DFT results

Within GGA-PBEsol, Co2PdAl3 in P4/mmm is found to have a volume of 12 Å³ per atom.

Ti6In2N in P-3m1 was studied in HSE (remark: doubtful: it includes the strain energy of another functional's geometry), where its formation energy equals -0.6 eV per atom.

Within r2SCAN+SOC, the (11-20) surface of Ti4InC2P in P-6m2 (7.8 Å film) is found to have a density of states within about 0.2 eV of the Fermi level of 0.519 states/eV per atom.

Within GGA-PBEsol, Pt10LiPdAg4 in Cmmm (remark: doubtful: it relaxed to a cell whose proportions differ from the given one's by over 8%) is found to have a formation energy of -0.1 eV per atom.

W2Ir3RhAl2 in I4mm was studied in GGA-PBEsol, where its bulk modulus equals 290 GPa.

Within r²SCAN, Au substituting for Si in orthorhombic MgSiN2 in Pna21 (25% Au) is found to have a lattice constant a of 5.589 Å, a lattice constant b of 6.471 Å, a lattice constant c of 5.009 Å and a change in volume per atom of 6.609 %.

Within r²SCAN, NbIr2 in I4_1/amd is found to have a volume of 15 Å³ per atom.

Within r2SCAN+rVV10, Ni substituting for Fe in Sr3Fe2GaO9 in P-3m1 (1 in 6) is found to have a density of states within about 0.4 eV of the Fermi level of 0.158 states/eV per atom, a spin polarisation near the Fermi level of 34.94 %, a net spin moment of the cell of 17.02 μB and a largest spin moment on one atom of 2.807 μB.

Ta3Si2 in P4/mbm was studied in DFT-LDA, where its density of states within about 0.4 eV of the Fermi level equals 0.540 states/eV per atom.

Within PET-OMat-S (machine-learned potential), V2ZrCrN4 in Pmmm is found to have a bulk modulus of 226 GPa.

Within SCAN, substitutional Pb on the Al site in PtAuAl4 in P4/mmm (on 1 of 16 sublattice sites) (remark: doubtful: it includes the strain energy of another functional's geometry) is found to have a substitution energy of 2.1 eV.

A neutral N vacancy in La2RhNiB2N2 in P-4m2 (32-atom cell, from the pure elements) was studied in TM (remark: doubtful: it includes the strain energy of another functional's geometry), where its formation energy equals 3.2 eV.

Within HSE, La4YSe5 in I4/mmm (remark: doubtful: it includes the strain energy of another functional's geometry) is found to have a formation energy of -2.1 eV per atom.

Within HSE, a (110) slab of HfMnIrRh in F-43m (film thickness 6.6 Å) is found to have a magnetic moment of 1.2 μB per atom.

Within HSE, neutral N in an interstitial position in Sr5Cu2O8 in I4/mmm (45-atom simulation cell, with respect to the elemental phases) (remark: doubtful: it includes the strain energy of another functional's geometry) is found to have a formation energy of 2.2 eV.

Within N12, the (110) surface of V2MoMn in F-43m (6.2 Å film) (remark: doubtful: it includes the strain energy of another functional's geometry) is found to have a surface energy of 3.2 J/m².

Within r2SCAN+SOC, a (11-20) slab of Hf2CBi in P6_3/mmc (film thickness 6.8 Å) is found to have a work function of 3.9 eV.

Within HISS, substitutional Na on the Hf site in rock-salt HfC in Fm-3m (on 1 of 16 sublattice sites) is found to have a density of states within about 0.4 eV of the Fermi level of 0.189 states/eV per atom.

An atomically thin sheet of MnPdO4 in C2/m (1 ML) was studied in r2SCAN+rVV10 (remark: not the ground state; doubtful), where its electron effective mass equals 1.52 electron masses.

A (10-10) film of AuGa (about 10 Å thick, with Si for the outermost Ga) was studied in GGA-PBEsol, where its work function equals 4.7 eV.

Within PET-OMAD-S (machine-learned potential), a neutral Ta vacancy (site 1 of 3) in Ta3NbTi2C6 in P3m1 (48-atom cell, from the pure elements) is found to have a formation energy of 4.8 eV.

LaPt4Zn in Cmmm was studied in vdW-DF-cx, where its density of states within about 0.4 eV of the Fermi level equals 0.425 states/eV per atom.

Within r²SCAN, substitutional Te on the Cu site (site 2 of 2) in permingeatite (Cu3SbSe4) (on 1 of 12 sublattice sites) is found to have a density of states within about 0.4 eV of the Fermi level of 0.445 states/eV per atom.

Within HSE, ordered In0.875Ga0.125As0.125Sb0.875 in Cm is found to have a computed gap between filled and empty levels of 0.046 eV.